{"compound": "polar orthorhombic HfO2 (space group 29) with cation-site Fe at 12.5% and compensating O vacancies on 3.12% of the O sublattice", "system": "at zero stress, single quasirandom Hf28Fe4O62 supercell without domain walls, tensor axes: 1 long axis, 3 along P (P = 0 in fluorite)", "method": "r2SCAN+rVV10", "frozen-ion piezoelectric stress coefficient e33 [C m⁻²]": 0.49, "internal-strain contribution to the piezoelectric constant e33 [C m⁻²]": -1.63, "C33 (clamped-ion) [GPa]": 442}
{"compound": "polar orthorhombic (Pca21) HfO2 with Sn on 6.25% of the cation sites", "system": "(111) film at 0% biaxial strain, one quasi-random Hf30Sn2O64 cell, single domain, axis 1 the long one and 3 along the polarization as counted from fluorite", "method": "r2SCAN+rVV10", "frozen-ion piezoelectric stress coefficient e33 [C m⁻²]": 0.60, "internal-strain contribution to the piezoelectric constant e33 [C m⁻²]": -2.24, "C33 (clamped-ion) [GPa]": 454}
{"compound": "polar orthorhombic (Pca21) ZrO2 with Ti on 6.25% of the cation sites", "system": "(111) film at -2% biaxial strain, one quasi-random Zr30Ti2O64 cell, single domain, axis 1 the long one and 3 along the polarization as counted from fluorite", "method": "r2SCAN+rVV10", "frozen-ion piezoelectric stress coefficient e33 [C m⁻²]": 0.67, "internal-strain contribution to the piezoelectric constant e33 [C m⁻²]": -2.95, "C33 (clamped-ion) [GPa]": 441}
{"compound": "wurtzite GaN doped with 33.3% Gd on the cation sites", "system": "(0001) film, 0% biaxial strain, one Ga32Gd16N48 SQS, single-domain", "method": "r2SCAN+rVV10", "frozen-ion piezoelectric stress coefficient e33 [C m⁻²]": -0.87, "internal-strain contribution to the piezoelectric constant e33 [C m⁻²]": 2.46, "C33 (clamped-ion) [GPa]": 335}
{"compound": "polar orthorhombic (Pca21) ZrO2 with Al on 12.5% of the cation sites and compensating vacancies on 3.12% of the O sites, with the dopants filling adjacent cation planes in turn, normal to the polar phase's a axis", "system": "stress-free, Zr28Al4O62 cell, single domain, axis 1 the long one and 3 along the polarization as counted from fluorite", "method": "r2SCAN+rVV10", "remark": "the polar phase is strongly distorted", "frozen-ion piezoelectric stress coefficient e33 [C m⁻²]": 0.45, "internal-strain contribution to the piezoelectric constant e33 [C m⁻²]": -1.97, "C33 (clamped-ion) [GPa]": 439}
{"compound": "polar orthorhombic ZrO2 (space group 29) with cation-site Zn at 6.25% and compensating O vacancies on 3.12% of the O sublattice", "system": "at zero stress, single quasirandom Zr30Zn2O62 supercell without domain walls, tensor axes: 1 long axis, 3 along P (P = 0 in fluorite)", "method": "r2SCAN+rVV10", "frozen-ion piezoelectric stress coefficient e33 [C m⁻²]": 0.55, "internal-strain contribution to the piezoelectric constant e33 [C m⁻²]": -1.57, "C33 (clamped-ion) [GPa]": 422}
{"compound": "polar orthorhombic ZrO2 (space group 29) with cation-site Be at 6.25% and compensating O vacancies on 3.12% of the O sublattice", "system": "at zero stress, single quasirandom Zr30Be2O62 supercell without domain walls, tensor axes: 1 long axis, 3 along P (P = 0 in fluorite)", "method": "r2SCAN+rVV10", "frozen-ion piezoelectric stress coefficient e33 [C m⁻²]": 0.57, "internal-strain contribution to the piezoelectric constant e33 [C m⁻²]": -1.51, "C33 (clamped-ion) [GPa]": 409}
{"compound": "polar orthorhombic (Pca21) Hf0.5Zr0.5O2 with uncompensated vacancies on 3.12% of the O sites", "system": "(111) film at -2% biaxial strain, one quasi-random Hf16Zr16O62 cell, single domain, axis 1 the long one and 3 along the polarization as counted from fluorite", "method": "r2SCAN+rVV10", "frozen-ion piezoelectric stress coefficient e33 [C m⁻²]": 0.64, "internal-strain contribution to the piezoelectric constant e33 [C m⁻²]": -3.03, "C33 (clamped-ion) [GPa]": 439}
{"compound": "wurtzite AlN:Hf with 6.25% cation-site substitution and 2.08% of cation sites vacant for charge compensation", "system": "(0001) film, +1% biaxial strain, one Al44Hf3N48 SQS, single-domain", "method": "r2SCAN+rVV10", "frozen-ion piezoelectric stress coefficient e33 [C m⁻²]": -0.40, "internal-strain contribution to the piezoelectric constant e33 [C m⁻²]": 2.35, "C33 (clamped-ion) [GPa]": 436}
{"compound": "Pca2₁ HfO2 with 6.25% Ce on the cation sites", "system": "(001) film, 0% biaxial strain, Hf30Ce2O64 SQS cell, single domain, axis 1 = long axis, axis 3 ∥ P (fluorite reference)", "method": "r2SCAN+rVV10", "frozen-ion piezoelectric stress coefficient e33 [C m⁻²]": 0.63, "internal-strain contribution to the piezoelectric constant e33 [C m⁻²]": -2.11, "C33 (clamped-ion) [GPa]": 445}
{"compound": "polar Pca2₁ HfO2 with cation-site fractions of 3.12% La and 3.12% Nb", "system": "at zero stress, single quasirandom Hf30LaNbO64 supercell without domain walls, tensor axes: 1 long axis, 3 along P (P = 0 in fluorite)", "method": "r2SCAN+rVV10", "frozen-ion piezoelectric stress coefficient e33 [C m⁻²]": 0.62, "internal-strain contribution to the piezoelectric constant e33 [C m⁻²]": -2.13, "C33 (clamped-ion) [GPa]": 447}
{"compound": "(Ca, Sn)-codoped w-AlN with Ca on 4.17% and Sn on 4.17% of cation sites", "system": "fully relaxed, single Al44Ca2Sn2N48 SQS, single domain", "method": "r2SCAN+rVV10", "frozen-ion piezoelectric stress coefficient e33 [C m⁻²]": -0.44, "internal-strain contribution to the piezoelectric constant e33 [C m⁻²]": 1.99, "C33 (clamped-ion) [GPa]": 448}
{"compound": "wurtzite AlN doped with 4.17% B on the cation sites", "system": "fully relaxed, single Al46B2N48 SQS, single domain", "method": "r2SCAN+rVV10", "frozen-ion piezoelectric stress coefficient e33 [C m⁻²]": -0.44, "internal-strain contribution to the piezoelectric constant e33 [C m⁻²]": 1.91, "C33 (clamped-ion) [GPa]": 485}
{"compound": "wurtzite Al0.75Sc0.25N doped with 16.7% Y on the cation sites", "system": "(0001) film, +1% biaxial strain, one Al28Sc12Y8N48 SQS, single-domain", "method": "r2SCAN+rVV10", "frozen-ion piezoelectric stress coefficient e33 [C m⁻²]": -0.43, "internal-strain contribution to the piezoelectric constant e33 [C m⁻²]": 3.24, "C33 (clamped-ion) [GPa]": 330}
{"compound": "(Ca, Si)-codoped w-AlN with Ca on 8.33% and Si on 8.33% of cation sites", "system": "(0001) film, +1% biaxial strain, one Al40Ca4Si4N48 SQS, single-domain", "method": "r2SCAN+rVV10", "frozen-ion piezoelectric stress coefficient e33 [C m⁻²]": -0.39, "internal-strain contribution to the piezoelectric constant e33 [C m⁻²]": 2.11, "C33 (clamped-ion) [GPa]": 433}
{"compound": "Pca2₁ HfO2 with 6.25% Ti on the cation sites", "system": "(001) film, -1% biaxial strain, Hf30Ti2O64 SQS cell, single domain, axis 1 = long axis, axis 3 ∥ P (fluorite reference)", "method": "r2SCAN+rVV10", "frozen-ion piezoelectric stress coefficient e33 [C m⁻²]": 0.66, "internal-strain contribution to the piezoelectric constant e33 [C m⁻²]": -1.80, "C33 (clamped-ion) [GPa]": 463}
{"compound": "polar orthorhombic Hf0.5Zr0.5O2 (space group 29) with cation-site Y at 6.25% and compensating O vacancies on 1.56% of the O sublattice", "system": "(111) film, +1% biaxial strain, Hf15Zr15Y2O63 SQS cell, single domain, axis 1 = long axis, axis 3 ∥ P (fluorite reference)", "method": "r2SCAN+rVV10", "frozen-ion piezoelectric stress coefficient e33 [C m⁻²]": 0.59, "internal-strain contribution to the piezoelectric constant e33 [C m⁻²]": -1.85, "C33 (clamped-ion) [GPa]": 420}
{"compound": "polar orthorhombic (Pca21) ZrO2 with B on 12.5% of the cation sites and compensating vacancies on 3.12% of the O sites", "system": "stress-free, one quasi-random Zr28B4O62 cell, single domain, axis 1 the long one and 3 along the polarization as counted from fluorite", "method": "r2SCAN+rVV10", "remark": "the polar phase is strongly distorted", "frozen-ion piezoelectric stress coefficient e33 [C m⁻²]": 0.44, "internal-strain contribution to the piezoelectric constant e33 [C m⁻²]": -1.22, "C33 (clamped-ion) [GPa]": 446}
{"compound": "Pca2_1 ZrO2:(Gd,Sc) with 3.12% Gd and 3.12% Sc on the cation sublattice and 1.56% charge-compensating V_O on the O sublattice", "system": "at zero stress, single quasirandom Zr30GdScO63 supercell without domain walls, tensor axes: 1 long axis, 3 along P (P = 0 in fluorite)", "method": "r2SCAN+rVV10", "frozen-ion piezoelectric stress coefficient e33 [C m⁻²]": 0.62, "internal-strain contribution to the piezoelectric constant e33 [C m⁻²]": -2.10, "C33 (clamped-ion) [GPa]": 418}
{"compound": "wurtzite ZnO with Ca on 25% of the cation sites", "system": "stress-free, one quasi-random Zn36Ca12O48 cell, single domain", "method": "r2SCAN+rVV10", "frozen-ion piezoelectric stress coefficient e33 [C m⁻²]": -0.54, "internal-strain contribution to the piezoelectric constant e33 [C m⁻²]": 2.37, "C33 (clamped-ion) [GPa]": 251}
{"compound": "wurtzite AlN with Mg on 8.33% of the cation sites and Si on 8.33% of the cation sites", "system": "(0001) film at +3% biaxial strain, one quasi-random Al40Mg4Si4N48 cell, single domain", "method": "r2SCAN+rVV10", "frozen-ion piezoelectric stress coefficient e33 [C m⁻²]": -0.26, "internal-strain contribution to the piezoelectric constant e33 [C m⁻²]": 2.41, "C33 (clamped-ion) [GPa]": 413}
{"compound": "polar orthorhombic ZrO2 (space group 29) with cation-site Ga at 6.25% and compensating O vacancies on 1.56% of the O sublattice", "system": "(001) film, -3% biaxial strain, Zr30Ga2O63 SQS cell, single domain, axis 1 = long axis, axis 3 ∥ P (fluorite reference)", "method": "r2SCAN+rVV10", "remark": "functionals disagree widely", "frozen-ion piezoelectric stress coefficient e33 [C m⁻²]": 0.65, "internal-strain contribution to the piezoelectric constant e33 [C m⁻²]": -0.72}
{"compound": "wurtzite GaN doped with 33.3% La on the cation sites", "system": "(0001) film, +2% biaxial strain, one Ga32La16N48 SQS, single-domain", "method": "r2SCAN+rVV10", "remark": "functionals disagree widely", "frozen-ion piezoelectric stress coefficient e33 [C m⁻²]": -0.91, "internal-strain contribution to the piezoelectric constant e33 [C m⁻²]": 2.36}
{"compound": "Pca2₁ ZrO2 with 6.25% Sn on the cation sites", "system": "at zero stress, single quasirandom Zr30Sn2O64 supercell without domain walls, tensor axes: 1 long axis, 3 along P (P = 0 in fluorite)", "method": "r2SCAN+rVV10", "frozen-ion piezoelectric stress coefficient e33 [C m⁻²]": 0.64, "internal-strain contribution to the piezoelectric constant e33 [C m⁻²]": -2.68, "C33 (clamped-ion) [GPa]": 423}
{"compound": "wurtzite GaN doped with 4.17% In on the cation sites", "system": "fully relaxed, single Ga46In2N48 SQS, single domain", "method": "r2SCAN+rVV10", "frozen-ion piezoelectric stress coefficient e33 [C m⁻²]": -0.86, "internal-strain contribution to the piezoelectric constant e33 [C m⁻²]": 1.68, "C33 (clamped-ion) [GPa]": 458}
{"compound": "polar orthorhombic HfO2 (space group 29) with cation-site Gd at 6.25% and compensating O vacancies on 1.56% of the O sublattice", "system": "(001) film, -2% biaxial strain, Hf30Gd2O63 SQS cell, single domain, axis 1 = long axis, axis 3 ∥ P (fluorite reference)", "method": "r2SCAN+rVV10", "frozen-ion piezoelectric stress coefficient e33 [C m⁻²]": 0.62, "internal-strain contribution to the piezoelectric constant e33 [C m⁻²]": -1.57, "C33 (clamped-ion) [GPa]": 462}
{"compound": "wurtzite AlN with Zn on 4.17% of the cation sites and Zr on 4.17% of the cation sites", "system": "stress-free, one quasi-random Al44Zn2Zr2N48 cell, single domain", "method": "r2SCAN+rVV10", "frozen-ion piezoelectric stress coefficient e33 [C m⁻²]": -0.49, "internal-strain contribution to the piezoelectric constant e33 [C m⁻²]": 2.14, "C33 (clamped-ion) [GPa]": 456}
{"compound": "polar orthorhombic (Pca21) Hf0.5Zr0.5O2 with Ba on 3.12% of the cation sites and compensating vacancies on 1.56% of the O sites", "system": "(111) film at +1% biaxial strain, one quasi-random Zr16Hf15BaO63 cell, single domain, axis 1 the long one and 3 along the polarization as counted from fluorite", "method": "r2SCAN+rVV10", "frozen-ion piezoelectric stress coefficient e33 [C m⁻²]": 0.59, "internal-strain contribution to the piezoelectric constant e33 [C m⁻²]": -2.02, "C33 (clamped-ion) [GPa]": 414}
{"compound": "polar orthorhombic Hf0.5Zr0.5O2 (space group Pca2₁)", "system": "(111) film, +2% biaxial strain, Hf16Zr16O64 SQS cell, single domain, axis 1 = long axis, axis 3 ∥ P (fluorite reference)", "method": "r2SCAN+rVV10", "frozen-ion piezoelectric stress coefficient e33 [C m⁻²]": 0.63, "internal-strain contribution to the piezoelectric constant e33 [C m⁻²]": -2.12, "C33 (clamped-ion) [GPa]": 422}
{"compound": "wurtzite Al0.75Sc0.25N doped with 16.7% Ga on the cation sites", "system": "(0001) film, +1% biaxial strain, one Al28Sc12Ga8N48 SQS, single-domain", "method": "r2SCAN+rVV10", "frozen-ion piezoelectric stress coefficient e33 [C m⁻²]": -0.53, "internal-strain contribution to the piezoelectric constant e33 [C m⁻²]": 2.84, "C33 (clamped-ion) [GPa]": 377}
{"compound": "(Sr, Sn)-codoped w-GaN with Sr on 12.5% and Sn on 12.5% of cation sites", "system": "fully relaxed, single Ga36Sr6Sn6N48 SQS, single domain", "method": "r2SCAN+rVV10", "remark": "the gap is narrow, which makes responses unsure", "frozen-ion piezoelectric stress coefficient e33 [C m⁻²]": -0.75, "internal-strain contribution to the piezoelectric constant e33 [C m⁻²]": 1.53, "C33 (clamped-ion) [GPa]": 375}
{"compound": "polar orthorhombic HfO2 (space group 29) with cation-site Y at 6.25% and compensating O vacancies on 1.56% of the O sublattice", "system": "(001) film, 0% biaxial strain, Hf30Y2O63 SQS cell, single domain, axis 1 = long axis, axis 3 ∥ P (fluorite reference)", "method": "r2SCAN+rVV10", "frozen-ion piezoelectric stress coefficient e33 [C m⁻²]": 0.58, "internal-strain contribution to the piezoelectric constant e33 [C m⁻²]": -1.92, "C33 (clamped-ion) [GPa]": 444}